First-principles data

wurtzite Si₀.₅Ge₀.₅ / GW (G0W0@PBE) / calculated minimum vertical band gap 0.971 eV